DFT results

According to derived from a search for surface states (r2SCAN+rVV10), hexagonal InGaO3 has a bulk bandgap retention at the surface with a semilocal functional of 67 %.

According to derived from a search for surface states (r2SCAN), Mg2GaPN4 in I-4 has a bulk bandgap retention at the surface with a semilocal functional of 47 %.

According to derived from a search for surface states (r2SCAN), BaLa2O4 in Pnma has a bulk bandgap retention at the surface with a semilocal functional of 89 %.

At the derived from a search for surface states (r2SCAN+rVV10) level, Mg3Zn2Te5 in I-4m2 (remark: may differ on a face or cut of like energy) shows a bulk bandgap retention at the surface with a semilocal functional of 100 %.

According to derived from a search for surface states (r2SCAN), Be2GeSiN4 in Pc (remark: may differ on a face or cut of like energy) has a bulk bandgap retention at the surface with a semilocal functional of 57 %.

At the derived from a search for surface states (r2SCAN+rVV10) level, Ag3BiTe3 in R-3 (remark: may differ on a face or cut of like energy; a narrow gap among heavy atoms, without spin-orbit coupling) shows a bulk bandgap retention at the surface with a semilocal functional of 95 %.

According to derived from a search for surface states (r2SCAN+rVV10), Ba2SiTe4 in P21/m (remark: may differ on a face or cut of like energy) has a bulk bandgap retention at the surface with a semilocal functional of 100 %.

At the derived from a search for surface states (r2SCAN+rVV10) level, spinel Y2CdSe4 (remark: may differ on a face or cut of like energy) shows a bulk bandgap retention at the surface with a semilocal functional of 71 %.

According to derived from a search for surface states (r2SCAN), AgGaTeSe in Cc (remark: may differ on a face or cut of like energy) has a bulk bandgap retention at the surface with a semilocal functional of 100 %.

According to derived from a search for surface states (r2SCAN), clinopyroxene CaMgGe2O6 (remark: may differ on a face or cut of like energy) has a bulk bandgap retention at the surface with a semilocal functional of 92 %.

At the derived from a search for surface states (r2SCAN) level, Ag2GeS3 in Cmc21 shows a bulk bandgap retention at the surface with a semilocal functional of 100 %.

At the derived from a search for surface states (r2SCAN+rVV10) level, AgMg2InTe4 in I-42m (remark: may differ on a face or cut of like energy) shows a bulk bandgap retention at the surface with a semilocal functional of 95 %.

According to derived from a search for surface states (r2SCAN), Cd5TeS4 in I-4 (remark: may differ on a face or cut of like energy) has a bulk bandgap retention at the surface with a semilocal functional of 100 %.

At the derived from a search for surface states (r2SCAN) level, trirutile ZnSb2O6 (remark: may differ on a face or cut of like energy) shows a bulk bandgap retention at the surface with a semilocal functional of 59 %.

According to derived from a search for surface states (r2SCAN+rVV10), chalcopyrite CuAlTe2 (remark: may differ on a face or cut of like energy) has a bulk bandgap retention at the surface with a semilocal functional of 62 %.

At the derived from a search for surface states (r2SCAN) level, wurtzite-stannite Cu2ZnGeS4 shows a bulk bandgap retention at the surface with a semilocal functional of 98 %.

According to derived from a search for surface states (r2SCAN), SrMg2Sb2 in P-3m1 has a bulk bandgap retention at the surface with a semilocal functional of 100 %.

According to derived from a search for surface states (r2SCAN), SrSiO3 in Pm-3m has a bulk bandgap retention at the surface with a semilocal functional of 96 %.

According to derived from a search for surface states (r2SCAN), CdP2 in Pna21 has a bulk bandgap retention at the surface with a semilocal functional of 100 %.

At the derived from a search for surface states (r2SCAN) level, Cd4BeS5 in I-4 (remark: may differ on a face or cut of like energy) shows a bulk bandgap retention at the surface with a semilocal functional of 99 %.

According to derived from a search for surface states (r2SCAN), CuCdAlS3 in C2221 (remark: may differ on a face or cut of like energy) has a bulk bandgap retention at the surface with a semilocal functional of 100 %.

At the derived from a search for surface states (r2SCAN) level, SrThN2 in R-3m shows a bulk bandgap retention at the surface with a semilocal functional of 100 %.

At the derived from a search for surface states (r2SCAN) level, Y3ScO6 in Ia-3 shows a bulk bandgap retention at the surface with a semilocal functional of 85 %.

According to derived from a search for surface states (r2SCAN+rVV10), Hg2CdZnS4 in I-4 (remark: may differ on a face or cut of like energy) has a bulk bandgap retention at the surface with a semilocal functional of 92 %.

At the derived from a search for surface states (r2SCAN) level, Y2O2(O2) in C2/m (remark: may differ on a face or cut of like energy) shows a bulk bandgap retention at the surface with a semilocal functional of 87 %.

At the derived from a search for surface states (r2SCAN) level, Th3AsN3 in R3m shows a bulk bandgap retention at the surface with a semilocal functional of 89 %.

According to derived from a search for surface states (r2SCAN), MgZnO2 in Pna21 (remark: may differ on a face or cut of like energy) has a bulk bandgap retention at the surface with a semilocal functional of 84 %.

According to derived from a search for surface states (r2SCAN), ScInO3 in R-3 (remark: may differ on a face or cut of like energy) has a bulk bandgap retention at the surface with a semilocal functional of 85 %.

At the derived from a search for surface states (r2SCAN) level, LaV3O9 in P21/m (remark: may differ on a face or cut of like energy) shows a bulk bandgap retention at the surface with a semilocal functional of 93 %.

At the derived from a search for surface states (r2SCAN) level, BaSn3O4 in P-62c shows a bulk bandgap retention at the surface with a semilocal functional of 100 %.

According to derived from a search for surface states (r2SCAN), scheelite-type ZrGeO4 has a bulk bandgap retention at the surface with a semilocal functional of 98 %.

According to derived from a search for surface states (r2SCAN), spinel MgRh2O4 has a bulk bandgap retention at the surface with a semilocal functional of 50 %.